Computed values

Formula; Space group; System; Theory; Result
CdZn4SeTe4; R3m; -1.2% biaxial strain in the (10-10) plane; HSE; "cell length a 4.358 angstrom; c 52.75 angstrom; ρ 5.593 g/cm^3; average nearest-neighbor distance ⟨d_NN⟩ 2.607 angstrom; shortest Se–neighbor distance in the first coordination shell 2.456 angstrom; maximum first-shell bond length around selenium 2.607 angstrom"
intermetallic TiIrCoAl; F-43m; under an applied pressure of 4 GPa; r²SCAN; "cell length a 5.955 angstrom; ρ 10.25 g/cm^3; average nearest-neighbor distance ⟨d_NN⟩ 2.579 angstrom; shortest Ti–neighbor distance in the first coordination shell 2.579 angstrom; maximum first-shell bond length around titanium 2.579 angstrom; volumetric change -1.835 %"